Task: estimate the r²SCAN result for Cs3O4F [I4/mmm] (at 8 GPa).
Answer: relative volume change -19.30 %

Task: estimate the r²SCAN result for Cd$_{2}$Sn$_{2}$ZnSe$_{5}$ [R3m] (3 GPa).
Answer: relative volume change -4.150 %

Q: What does HSE give for Ti2FePdSb2 [I-42d] (at 10 GPa)?
A: The relative volume change is -5.571 %.

Task: estimate the r²SCAN result for tetragonal chromium monoboride (15 GPa).
Answer: relative volume change -4.114 %

Q: What does r²SCAN give for CaFe2C2 [I4/mmm] (at 4 GPa)?
A: The relative volume change is -2.902 %.

Task: estimate the r2SCAN+D3(BJ) result for Ga$_{5}$Al$_{3}$Se$_{5}$S$_{3}$ [P3m1] (3 GPa).
Answer: relative volume change -7.110 %

Q: What does GGA-PBEsol give for Al$_{5}$SiS$_{4}$ [I4/m] (12 GPa)?
A: The relative volume change is -10.75 %.

Q: What does HSE give for stannite-type Cu$_{2}$HgSiTe$_{4}$ (3 GPa)?
A: The relative volume change is -5.005 %.

Q: What does HSE give for Lu3CuGeS7 [P63] (at 2.5 GPa)?
A: The relative volume change is -3.810 %.

Q: What does HSE06+D3 give for tetragonal CHN (4 GPa)?
A: The relative volume change is -25.86 %.

Q: What does GGA-PBEsol give for NbCo3 [I4/mmm] (at 6 GPa)?
A: The relative volume change is -2.399 %.

Task: estimate the r²SCAN result for CaCoGe [P4/nmm] (6 GPa).
Answer: relative volume change -7.273 %